Calculated properties

The reaction Al* + NbF5(g) → [1 Nb in Al's place, with 2 F adsorbed]* + AlF3(g) at a top Al atom (originally bonded to 3 O) on clean amorphous Al2O3 surface (surface area of 1.11 nm² per cell) was studied in HSE06-D3(BJ)//r²SCAN+rVV10 (remark: not checked against measurements; one patch of a glass that a learned potential made), where its conversion reaction energy equals -1.68 eV.

Within r²SCAN+rVV10, the short-circuited W(110)/Pca2_1-Hf0.5Zr0.5O2(001)/W(110) heterostructure (8 cation planes thick, ordered alloy, bcc W strained to fit the film, single domain, polarization counted from cubic fluorite, with Si in place of all the outermost cations at its top interface, polarized away from the top interface) (remark: not checked against measurements; an interface reacted) is found to have an out-of-plane polarization change ΔP_z from cubic fluorite to the film-center structure at zero field of 56.0 μC/cm2, an electric displacement D at the film center of 56.8 μC/cm2 and a mid-film strain along the film normal, referenced to bulk with identical in-plane lattice constants of -0.2 %.

an antiparallel bilayer of SnSe2 with its upper layer shifted 5/12 of the cell's long diagonal from AbC CbA stacking (sites lettered from the bottom, anions in capitals, AbC AcB is at 1/3) was studied in r²SCAN+rVV10 (remark: not checked against measurements), where its energy measured from that of the AbC AcB stacking sequence equals 11.22 meV per unit cell, its d_int (distance between the layers' facing atomic planes) equals 3.185 Å and its electrostatic potential jump from the vacuum below to the vacuum above equals 12.7 mV.

an O vacancy that has trapped two H in amorphous In–Ga oxide of composition In:Ga = 3:1 (site mean) was studied in HSE06 + transition-state theory with r²SCAN prefactors (remark: a learned potential made the glass; not checked against measurements; in r2SCAN it would probably ionise first at some sites; a larger cell would probably lower r2SCAN's barrier at most sites), where its log10 k, k in s⁻¹, for the lowest-barrier conversion of two H on metals into one H on metal and one hydroxyl, charge state 0, 100 °C equals -1.1, its log10 k, k in s⁻¹, for the lowest-barrier conversion of two H on metals into one H on metal and one hydroxyl, charge state 0, 250 °C equals 3.0 and its log10 k, k in s⁻¹, for the lowest-barrier conversion of two H on metals into one H on metal and one hydroxyl, charge state 0, 400 °C equals 5.3.

NbCl5 + CH3OH → Nb(CH3O)Cl4 + HCl (gas-phase protonolysis) was studied in transition-state theory with Eckart tunneling on PW6B95-D3(BJ)//ωB97X-D3(BJ) (remark: the same calculation in ωB97M-V missed its lab check on rates), where its decadic logarithm of the reaction rate constant in cm³ per molecule per second at 100 °C in the high-pressure limit equals -14.4, its decadic logarithm of the reaction rate constant in cm³ per molecule per second at 200 °C in the high-pressure limit equals -14.3, its decadic logarithm of the reaction rate constant in cm³ per molecule per second at 300 °C in the high-pressure limit equals -14.1 and its decadic logarithm of the reaction rate constant in cm³ per molecule per second at 400 °C in the high-pressure limit equals -14.0.

Within ωB97M(2)//PBE0-D3(BJ), the gas-phase reaction AlMe2(Me-amd) → AlMe(Me-amd) + Me (Me-amd: N,N'-dimethylacetamidinato) (remark: not checked against measurements) is found to have a BDE_298 of 362.1 kJ mol⁻¹.

Within r²SCAN-D4//ωB97X-D3(BJ), gaseous Ni(CO)3(NCMe) (name: (acetonitrile)tricarbonylnickel) (remark: not checked against measurements; the double hybrid and the other functionals disagree) is found to have a vertical ionization energy of 7.79 eV, an adiabatic ionisation energy of 7.57 eV and an adiabatic electron affinity (optimised anion fragmented but still loosely held together) of 1.10 eV.

the dissociation step *Sc(CH3)Cl2 → *ScCl2 + *CH3 on the (111) facet of Al3Sc terminated by both Al and Sc was studied in harmonic transition-state theory on rev-vdW-DF2 (remark: this method missed its lab check on barriers), where its log10(k_f/s⁻¹) at 200 °C equals 7.1, its log10(k_f/s⁻¹) at 300 °C equals 8.2, its log10(k_f/s⁻¹) at 400 °C equals 8.9 and its log10 of the reverse rate constant in s⁻¹ at 300 °C, per site at unit coverages equals 9.3.

Within RPBE//r²SCAN+rVV10, the reaction Al(NMe2)* + 2 F* → AlF2(NMe2)(g) at the added Al atom (originally bonded to 5 F) on α-AlF3(01-12) with an added AlF3 monomer (surface area of 1.92 nm² per cell) (remark: not checked against measurements) is found to have a ΔE_des of the etch product of 1.80 eV.

Within HSE06, Pd5Ga3 (space group #55) (r²SCAN geometry, c < a < b setting) is found to have an areal ballistic conductance for transport normal to the (111) plane of 0.442 ×10¹⁵ S/m².

Within r²SCAN ΔSCF on r²SCAN+rVV10 geometries, a Mo atom (in CH3Cl3MoO; bonded to O and 3 Cl, and to 2 O of the surface) of the adsorbed product of the step O-MoCl4* + MeOH → O-MoCl3(OMe)* + HCl (earlier: MoCl5 binds at O-H and loses Cl as HCl) on α-cristobalite SiO2(101) with 4.9 single silanols per nm² (coverage 0.61 per nm²) (remark: its lab check passed, but had no case like this; its calibration, in a metal, may not carry over; the product may have lower forms; about the mean of a spin-split line; functionals disagree widely; less sure for a transition metal in a compound) is found to have a binding energy E_b of the molybdenum 3d5/2 level with respect to the vacuum level of the surface without adsorbates (calibrated to one measured line) of 238.18 eV.

Within HSE06 (relaxed in HSE06), a V_O+2H complex in a-InGaZnO (In:Ga:Zn = 1:2:1) (remark: a learned potential made the glass; not checked against measurements) is found to have a standard deviation σ among sites of the smallest one-hop energy barrier for converting two metal-bonded hydrogen atoms into one metal-bonded hydrogen atom and a hydroxyl at charge 0 of 0.24 eV and a σ(E_a,min) over sites for a single metal-to-metal H hop, q = 0 of 0.43 eV.

the gas-phase reaction [InH2(NEtMe)]2 → 2 InH2(NEtMe) was studied in r²SCAN-D4//PBE0-D3(BJ) (remark: not checked against measurements), where its reaction enthalpy for dissociation at 298 K equals 194.5 kJ mol⁻¹.

Within HSE06, F on O's site next to a vacancy of Zr in HfZrO4 (space group Pc) (an ordered alloy, in its lowest form at each charge) (remark: not checked against measurements) is found to have a formation enthalpy change ΔH_f of the defect (q = -3, E_F = E_VBM) at -1.5% hydrostatic volumetric strain of 137 meV, a formation enthalpy change ΔH_f of the defect (q = -3, E_F = E_VBM) at +1.5% hydrostatic volumetric strain of -145 meV, a formation enthalpy change of the defect in charge state -3 with -2% equibiaxial strain in the (001) plane, Fermi energy at the valence-band edge of 13 meV, a formation enthalpy change of the defect in charge state -3 with +2% equibiaxial strain in the (001) plane, Fermi energy at the valence-band edge of -174 meV, a change in defect formation energy at -1% strain under uniaxial stress along [100], charge state -3, Fermi level at the VBM of -40 meV and a change in defect formation energy at +1% strain under uniaxial stress along [100], charge state -3, Fermi level at the VBM of 27 meV.

Within B2GP-PLYP-D3(BJ)//ωB97X-D3(BJ), the capture of a free electron by vapor-phase InH(NH2) with dissociation to InH⁻ + NH2 (remark: not checked against measurements) is found to have an E_th (thermochemical, 0 K) of 1.37 eV.

The reaction Si-CH3 + HF → Si-F + CH4 of one molecule with one Si-CH3 bond in organosilicate glass (SiCOH) with two methyl groups to three Si (modelled as Si27C18O45H54) (at one 1.83 Å bond picked as typical, with the attacked Si bonded to 3 O and 1 C, and the leaving C to 3 H and 1 Si at angles of 108°, 111° and 113° to the bond) was studied in PBE0-D3(BJ) on r²SCAN+rVV10 geometries (remark: the glass is a bond-switching model), where its calculated gamma-point energy gap of the simulation cell before exposure to the molecule equals 7.97 eV, its calculated cell bandgap at the Γ point with the molecule adjacent, prior to reaction equals 8.03 eV, its calculated zone-center band gap of the transition-state supercell equals 7.91 eV and its calculated Γ-point band gap of the product supercell equals 7.95 eV.

a single Ru atom adsorbed at a close-packed step of Cu(100) was studied in transition-state theory on PBEsol with r²SCAN+rVV10's prefactor (remark: the same calculation in r2SCAN+rVV10 missed its lab check on barriers; the adatom is metastable, as it's lower once it enters or rearranges the surface), where its per-path rate constant for adatom hopping on the terrace at 25 °C equals 0.00071 s⁻¹, its per-path rate constant for adatom hopping on the terrace at 100 °C equals 1.0 s⁻¹, its per-path rate constant for adatom hopping on the terrace at 250 °C equals 4100 s⁻¹ and its per-path rate constant for adatom hopping on the terrace at 400 °C equals 410000 s⁻¹.

Within transition-state theory on optB88-vdW//r²SCAN+rVV10, the reaction MoCl5 → MoCl4* + Cl* at a full inhibitor layer of methanesulfonic acid (bound by MeSO3H → CH3SO3* + ½ H2; 5.9 per nm²), less one molecule per cell, on bare Mo(110) slab (at a gas pressure of 10 Pa, in a 1.54 nm² simulation cell) (remark: not checked against measurements; a higher saddle may lie on the way; an unconfirmed saddle; each molecule is taken to wait as the bound ion; the adsorbed precursor is ionized, so this holds only at about one per cell; the product can fall back, so it assumes a further step that takes 1 s; the reference layer relaxed to a lower form; with estimated vibrations) is found to have a log10 of net reaction events per site per second at 250 °C, disregarding competing reactions of -16.1, a log10 of net reaction events per site per second at 400 °C, disregarding competing reactions of -12.8 and a log10 of net reaction events per site per second at 550 °C, disregarding competing reactions of -10.7.

the gas-phase reaction HF + cyclo[CH2SiH2CH2SiH2] → CH3SiH2CH2SiH2F (second reactant: a molecular model of a carbosilane ring of two Si; surface modeled: a low-k organosilicate) was studied in transition-state theory with Eckart tunneling on r²SCAN-D4//ωB97X-D3(BJ) (remark: not checked against measurements), where its decadic logarithm of the reaction rate constant in cm³ per molecule per second at 100 °C in the high-pressure limit equals -24.2, its decadic logarithm of the reaction rate constant in cm³ per molecule per second at 200 °C in the high-pressure limit equals -21.8, its decadic logarithm of the reaction rate constant in cm³ per molecule per second at 300 °C in the high-pressure limit equals -20.2 and its decadic logarithm of the reaction rate constant in cm³ per molecule per second at 400 °C in the high-pressure limit equals -19.0.

gaseous In(Me-amd) (name: (N,N'-dimethylacetamidinato)indium) was studied in binary-encounter-Bethe (BEB) theory on Hartree-Fock orbitals with an ωB97M-V threshold (remark: not checked against measurements), where its Maxwellian EII rate coefficient at kT_e = 2 eV equals 1.2e-15 m³/s, its Maxwellian EII rate coefficient at kT_e = 3 eV equals 6.5e-15 m³/s, its Maxwellian EII rate coefficient at kT_e = 5 eV equals 3.1e-14 m³/s and its Maxwellian EII rate coefficient at kT_e = 10 eV equals 1.4e-13 m³/s.

monoclinic (P21/c) ZrO2 with La on 6.25% of the cation sites, Y on 6.25% of the cation sites and compensating vacancies on 3.12% of the O sites (stress-free, one quasi-random Zr28La2Y2O62 cell) was studied in HSE06 on r²SCAN+rVV10 geometries (remark: not checked against measurements; the polar phase is strongly distorted), where its offset of the highest occupied level from that of the polar Pca2_1 phase, aligned at the anions equals -0.12 eV and its anion-aligned conduction band edge, with the polar Pca21 phase's conduction band edge as zero equals 0.03 eV.

the aqueous cleavage of the In-O bond of In(OH)2(H2O)-OZn(OH)(H2O)2 (a cluster model of an oxide of In, Ga, Zn or Sn, such as IGZO or ITO) by HF (3 extra explicit H2O, [etchant] = 1 M, incoming ligand coordinates to the metal first) was studied in ωB97M-V/SMD//B3LYP-D4 (remark: this method missed its lab check; includes the metal's uptake of water; the metal may hold too few waters; forms with a further bridge, which can be much lower, were left out), where its free energy of the product complex with respect to the isolated reactants at 25 °C equals -13.2 kJ mol⁻¹.

Within ωB97X-D3(BJ), gaseous AgMe⁻ (doublet, anion of: methylsilver) is found to have a Hirshfeld charge on Ag of -0.53 e, a Hirshfeld charge on the CH₃ ligand of -0.47 e, an integrated spin density on the Ag atom (Hirshfeld partitioning) of 0.86 and a methyl Hirshfeld spin population of 0.14.

A Ge-on-La substitution in hexagonal La2O3 (space group #164) was studied in DD-RSH-CAM (remark: this method missed its lab check), where its highest stable defect charge state equals 1 e and its lowest stable net charge equals -1 e.